First-principles data

Task: estimate the CCSD(T)//PBE0-D3(BJ) result for the gas-phase reaction TeH(NEt2) → Te + HNEt2 (remark: not checked against measurements; spin-orbit coupling is treated only roughly).
Answer: reaction enthalpy at 298 K 51.3 kJ/mol

Q: What does HSE06 on r2SCAN geometries give for an O atom (bonded to 4 Zn; 3.80 Å from the defect) at an O vacancy holding two H (charge 0; as two H on metals; the missing O was bonded to 1 Ga and 2 Zn; nearest metals Zn at 1.8 Å, Zn at 1.9 Å, Ga at 2.4 Å, Zn at 3.3 Å and Ga at 3.3 Å) in amorphous In-Ga-Zn oxide (In:Ga:Zn = 1:1:4) (remark: such values missed their lab check; a learned potential made the glass; the sign means little, as η is near 1)?
A: The quadrupole coupling C_Q of ¹⁷O is 2.67 MHz.

Task: estimate the r2SCAN+rVV10//rev-vdW-DF2 result for adsorbed CN on the Ni/Si-terminated (111) surface of NiSi (1.16 nm² of surface per periodic cell) (remark: not checked against measurements; the surface itself rearranges).
Answer: mean formation energy per adsorbate (8.6 per nm², against CH4(g), NH3(g) and H2(g)) 2.93 eV and mean formation energy per adsorbate (10.4 per nm², against CH4(g), NH3(g) and H2(g)) 3.20 eV

Task: estimate the LAK on r2SCAN geometries result for an In atom (neighbours O at 2.08, 2.12, 2.12, 2.16 and 2.28 Å; nearest metal In at 3.15 Å; 4.24 Å from the defect) at an O vacancy (charge +1; the missing O was bonded to 2 Ga and 1 Zn; nearest metals Ga at 1.8 Å, Ga at 1.8 Å, Zn at 2.2 Å, Ga at 3.2 Å and In at 3.4 Å) in amorphous InGaZnO4 of low density (5.24 g/cm³) (remark: not checked against measurements; a learned potential made the glass; the isotropic part lacks core polarization; this form is never the stable one in HSE06).
Answer: isotropic ¹¹⁵In hyperfine coupling 77.0 MHz, principal ¹¹⁵In hyperfine value (smallest in size) 73.0 MHz, principal ¹¹⁵In hyperfine value (middle in size) 73.0 MHz and principal ¹¹⁵In hyperfine value (largest in size) 84.0 MHz

Task: estimate the binary-encounter-Bethe (BEB) theory on Hartree-Fock orbitals with an ωB97M-V threshold result for gaseous SnF2Br2 (name: dibromodifluorotin) (remark: not checked against measurements).
Answer: electron-impact ionization rate coefficient (Maxwellian electrons, kT = 2 eV) 1.4e-16 m³/s, electron-impact ionization rate coefficient (Maxwellian electrons, kT = 3 eV) 1.6e-15 m³/s, electron-impact ionization rate coefficient (Maxwellian electrons, kT = 5 eV) 1.2e-14 m³/s and electron-impact ionization rate coefficient (Maxwellian electrons, kT = 10 eV) 7.2e-14 m³/s

Q: What does r2SCAN+rVV10 give for fluorinated β-Ga2O3(010), with 2.9 terminal F and 8.7 bridging F per nm² (remark: the surface is metastable, as it has a lower form; a thin slab's edges, which may be those of its other face)?
A: The valence band maximum relative to the vacuum level is -8.92 eV and the conduction band minimum relative to the vacuum level is -5.59 eV.

Q: What does PBEsol ΔSCF on r2SCAN+rVV10 geometries give for a surface W atom (bonded to 10 W, and to Al of the adsorbate; level with the adsorbate-free surface's top heavy atom; W-W 2.64 to 3.30 Å, W-adsorbate Al 2.70 Å; one of 2 alike) beside the adsorbed product of the step AlMe3 → AlMe2* + Me* on bare W(110) (coverage 0.88 per nm²) (remark: its lab check passed, but had no case like this; the product may have lower forms)?
A: The core-level W 4f7/2 binding energy (from the Fermi level, calibrated to one measured line) is 30.95 eV and the core-level W 4f7/2 binding-energy shift (relative to the substrate's own line) is -0.45 eV.

Task: estimate the DFT (LDA) result for wz-GaN:Sc (50 at.% of cations) with Sc in unbroken [0001] columns (σ = 0, Ga24Sc24N48 supercell, monodomain) (remark: not checked against measurements).
Answer: elastic constant C11 272 GPa, elastic constant C12 158 GPa, elastic constant C13 137 GPa, elastic constant C33 170 GPa and elastic constant C44 78 GPa